DFT results

Mn2Ga2Si (0001) surface (space group P-3m1), 5.0 Å thick | DFT-HSE06 | computed electronic band gap 0.00 eV
In2AlSb3 (010) surface (space group Imm2), 20.3 Å thick | vdW-DF3-opt2 | ionisation energy 4.73 eV
AgNi5Te8 (space group I-4m2), neutral missing Ni atom (4-fold site), 28-atom cell, chemical potentials of the pure elements | MACE-MPA-0 (machine-learned potential) | E_f 0.23 eV
Ni3B (100) surface (space group Cmcm), 6.8 Å thick | DFT (LDA) | computed electronic band gap 0.00 eV; vs expt.: bulk Ni3B (Pnma): band gap 0 eV (a metal, no gap)
Sr2MgBi2 (space group Cmc21), (110) surface, 18.8 Å film | DFT-HSE06 | computed minimum vertical band gap 0.823 eV
Ti3Co2Cu (space group P-3m1) | DFT-r2SCAN | transverse acoustic velocity vT in polycrystalline form 3.252 km s⁻¹ | Debye temperature from elastic constants 451.7 K
TaNbAsP (space group P1), neutral P vacancy (site 1 of 2), 24-atom cell | optB88-vdW | electronic density of states near the Fermi level (within about 0.4 eV) 0.418 states/eV per atom
TaAgPdCu (space group P4/nmm) | DFT-PBEsol | electronic density of states near the Fermi level (within about 0.4 eV) 0.506 states/eV per atom
InGaAl2P4 (space group I-4) | DFT-PBEsol | computed largest gap near EF 1.554 eV | computed HOMO-LUMO gap 1.554 eV
WInO4 (space group Pmmm) | DFT-HSE06 (remark: doubtful: it includes the strain energy of another functional's geometry) | E_f -1.70 eV/atom
rock-salt YN (space group Fm-3m), Pb substituting for Y, 1 in 16 | DFT-PBEsol (remark: doubtful) | ΔE_sub 5.75 eV
MgTe2 (010) surface (space group Pnnm), 7.0 Å thick | DFT-r2SCAN | ionisation energy 5.09 eV
GaFe3N4 (space group P-43m) | PBEsol+SOC | electronic density of states near the Fermi level (within about 0.4 eV) 0.676 states/eV per atom
Li3IrO4 (space group P-1) | MGGAC | computed largest gap near EF 1.795 eV | computed HOMO-LUMO gap 1.098 eV
Mn2CoNi12 (space group C2/m) | MEAM (force field) | transverse acoustic velocity vT in polycrystalline form 3.080 km s⁻¹ | Debye temperature from elastic constants 459.3 K
HgZn4Te5 (space group Imm2), (100) surface, 8.7 Å film | PET-OMAD-S+D3(BJ) (machine-learned potential) | surface energy 0.52 J m-2
In2Pd4SnSbBi2 (space group Cm) | DFT-r2SCAN | mean Sn–neighbor distance (9 nearest neighbors) 3.075 Å | mean Sb–neighbor distance (9 nearest neighbors) 3.072 Å
RuAl8, thin (100)-oriented layer, film thickness ~13 Å, {110}-oriented with respect to the parent cubic axes | HISS | computed electronic band gap 0.00 eV
V3Mo (110) surface (space group Fm-3m), 6.4 Å thick | DFT-r2SCAN | electronic density of states near the Fermi level (within about 0.2 eV) 1.320 states/eV per atom
FeMnPtPd2Ni3 (space group Pm) | DFT-r2SCAN | mean Pt–neighbor distance (12 nearest neighbors) 2.659 Å | mean Mn–neighbor distance (12 nearest neighbors) 2.638 Å
Ag3Te (10-10) surface (space group P63/mmc), 10.7 Å thick | DFT-PBEsol | surface energy 0.36 J m-2
Hf4TaNb3N8 (space group Pm), neutral Ta antisite on the Nb site (site 3 of 3), calculated in a cell of 32 atoms | r²SCAN-L | electronic density of states near the Fermi level (within about 0.4 eV) 0.266 states/eV per atom
Mo2AsS2 (space group P-1), neutral missing As atom, calculated in a cell of 30 atoms | DFT (LDA) | electronic density of states near the Fermi level (within about 0.4 eV) 0.369 states/eV per atom
Pd6Cu2Ge (space group C2/m), Ga incorporated on the Ge sublattice, 1-in-4 replacement | DFT-r2SCAN | unit cell dimension a 8.225 Å | unit-cell parameter b 3.988 Å | length of lattice vector c 7.920 Å | average bond length at the dopant site (12 nearest neighbors) 2.718 Å | per-atom volume change ΔV/V0 -0.123 %
CoCu3 (11-20) surface (space group P-6m2), 7.5 Å thick | AM05 (remark: doubtful) | spin polarization around the Fermi energy -46.76 %
CrPO5 (space group P4/n), 2D sheet, 1-layer-thick film | r²SCAN+rVV10 | average nearest-neighbour interatomic distance 1.533 Å | unit cell dimension a 5.765 Å
SiSSe (space group C2/m), Ga substituting for Si, 1 in 12 | DFT (LDA) (remark: doubtful: the moment doesn't fit the electron count, so bands are partly filled on this k-mesh) | total magnetization of the cell 0.558 μB | largest local spin magnetic moment μ_spin 0.113 μB
HfZr2TiSe8 (space group P3m1), Te incorporated on the Se sublattice (site 7 of 8), 1-in-32 replacement | HSE06+D3(BJ) | ΔE_sub 0.95 eV
RhAl4Ge (110) surface (space group I41/amd), 8.4 Å thick | DFT-r2SCAN | surface energy 1.28 J m-2
τ-MnAl (space group P4/mmm) | DFT-r2SCAN | electronic density of states near the Fermi level (within about 0.4 eV) 0.522 states/eV per atom | spin polarization around the Fermi energy -40.68 % | largest local spin magnetic moment μ_spin 2.791 μB; vs expt.: MnAl (τ, P4/mmm): ordered moment 1.94 μB (for Mn)
Al2Se3 (space group I41md) | DFT-HSE06 | ρ 3.461 g/cm³ | average nearest-neighbour interatomic distance 2.368 Å | unit cell dimension a 7.088 Å | length of lattice vector c 11.11 Å | mean Al–neighbor distance (4 nearest neighbors) 2.410 Å; vs expt.: Al2Se3 (α): density 3.9 g/cm³ (300 K)
Sc4Ni3In (space group C2/m) | DFT-PBEsol | volume per atom 16.8 Å^3/atom